Simulation summary

Ta3V3In2 (space group I4mm)
functional: PBEsol
second-order elastic constant C33: 215.1 GPa
second-order elastic constant C44: 93.34 GPa
isotropic Poisson ratio (VRH): 0.283
polycrystalline longitudinal sound velocity: 4.787 km/s
S-wave velocity of the polycrystalline material: 2.633 km/s
Debye temperature from elastic wave velocities: 341.5 K

TiCo6Al6 (space group #71), +1% biaxial strain in the (001) plane
functional: PBEsol
maximum first-shell Ti–neighbour separation r_max: 3.139 Å
out-of-plane strain normal to (001): -0.778 %

FrNa2LiCu2P2 (space group C2/m), at 1 GPa
functional: HSE06
E_onset (α = 10 μm⁻¹): 1.912 eV
reflectance at 589 nm: 33.05 %
589 nm refractive index: 3.551
imaginary refractive index (589 nm): 0.711
193 nm refractive index: 1.301
imaginary refractive index (193 nm): 1.621

Ti2WPt3 (space group P3m1), at 9 GPa
functional: r²SCAN
spin polarisation in the vicinity of the Fermi level: 15.68 %
max. atomic spin moment m_s: 0.644 μB